Within r2SCAN shifted to the HSE06 gap, K₂O₆SnTl₂ (C2/m, monoclinic) is found to have a n∞ of 1.96, a high-frequency relative permittivity of 3.83, a refractive index n (λ = 589 nm) of 2.03, a zero-frequency electronic birefringence Δn(0) of 0.148, a birefringence (λ = 589 nm) of 0.170 and an energy at which direct absorption first reaches 1 per micrometre of 3.16 eV.
Within hybrid DFT (HSE06), Rb3Ca2H4F3 (Immm) is found to have a calculated band gap Eg of 4.93 eV.